DFT results

1. rhombohedral lanthanum gallate (R-3c), electrons: HSE06+SOC (S²σ/τ)_max at room temperature 3.0 ×10¹⁰ W/(m K² s), (S²σ/τ)_max at T = 600 K 13 ×10¹⁰ W/(m K² s), (S²σ/τ)_max at T = 900 K 31 ×10¹⁰ W/(m K² s)
2. SmCuIn (P-62m): r²SCAN superconducting critical temperature Tc at μ* = 0.10 without 4f magnetic moments 0.00 K, superconducting critical temperature Tc at μ* = 0.16 without 4f magnetic moments 0.00 K
3. C6H8AgIN2 (P-1), holes: r2SCAN+SOC (S²σ/τ)_max at room temperature 9.1 ×10¹⁰ W/(m K² s), (S²σ/τ)_max at T = 600 K 11 ×10¹⁰ W/(m K² s), (S²σ/τ)_max at T = 900 K 12 ×10¹⁰ W/(m K² s)
4. LaCr(PO4)2 (P-3), 300 K: r2SCAN+U lattice thermal conductivity κL of an individual 100 nm crystallite along the a axis 2.5 W/(m·K), intragranular κ_lat along the b axis (grain size 100 nm) 2.5 W/(m·K), lattice thermal conductivity along the c axis within a single 100 nm grain 2.0 W/(m·K)
5. UVSe3 (Pnma), 300 K: r²SCAN lattice thermal conductivity κL of an individual 100 nm crystallite along the a axis 1.8 W/(m·K), intragranular κ_lat along the b axis (grain size 100 nm) 1.5 W/(m·K), lattice thermal conductivity along the c axis within a single 100 nm grain 1.1 W/(m·K)
6. Zn2SeS (R3m), 600 K: r²SCAN lattice thermal conductivity κL 7.7 W/(m·K), kL (no isotope scattering) 7.8 W/(m·K), lattice thermal conductivity κL for 100 nm grains 4.0 W/(m·K), lattice contribution to the thermal diffusivity 4.0 mm²/s, CV per unit volume 1.92 MJ/(m³ K), heat-capacity-weighted anharmonic linewidth-to-frequency ratio in percent 3.7
7. Y3GaO6 (Cmc2_1): r²SCAN Y-projected ⟨ωph⟩ 194 cm⁻¹, Ga-projected ⟨ωph⟩ 252 cm⁻¹, O-projected ⟨ωph⟩ 424 cm⁻¹
8. Bi2Mg4O9 (P-3c1), holes: r2SCAN+SOC (remark: The holes are so heavy that they may hop rather than move in bands, which the calculation assumes) S at carrier concentration 1e+18 cm⁻³ and T = 600 K 833 μV K⁻¹, S at carrier concentration 1e+19 cm⁻³ and T = 600 K 635 μV K⁻¹, S at carrier concentration 1e+20 cm⁻³ and T = 600 K 437 μV K⁻¹, S at carrier concentration 1e+21 cm⁻³ and T = 600 K 240 μV K⁻¹
9. C14H12Co3N2O12 (P-1): r2SCAN+rVV10 rms vibrational amplitude of N in the a direction at 298 K 0.104 Å, b-axis RMS displacement of N at 298 K 0.121 Å, rms vibrational amplitude of nitrogen in the c direction at 298 K 0.085 Å, rms vibrational amplitude of H in the a direction at 298 K 0.153 Å, b-axis RMS displacement of H at 298 K 0.195 Å, rms vibrational amplitude of hydrogen in the c direction at 298 K 0.165 Å
10. C6H12N6O10Zn (P-1): r2SCAN+rVV10 and r2SCAN αe 13.1, effective LO phonon energy ħω_LO 38 meV
11. GdPtSb (F-43m), at 300 K: r²SCAN wavenumber below which modes carry 50% of the heat in a polycrystal with 100 nm grains 67 cm⁻¹, wavenumber below which modes carry 90% of the heat in a polycrystal with 100 nm grains 144 cm⁻¹
12. B2 HfRu, electrons: r2SCAN+SOC (remark: The undoped crystal's own electrons and holes change the coefficient by 10 μV/K or more up to 10²¹ per cm³ at 300 K, up to 10²¹ at 600 K and up to 10²¹ at 900 K, and the second set's often at heavier doping and lower temperature too. Those values, of which some even have their sign reversed, hang on the overlap, and on giving electrons and holes the same relaxation time) S at carrier concentration 1e+18 cm⁻³ and T = 900 K 10 μV K⁻¹, S at carrier concentration 1e+19 cm⁻³ and T = 900 K 10 μV K⁻¹, S at carrier concentration 1e+20 cm⁻³ and T = 900 K 10 μV K⁻¹, S at carrier concentration 1e+21 cm⁻³ and T = 900 K 3 μV K⁻¹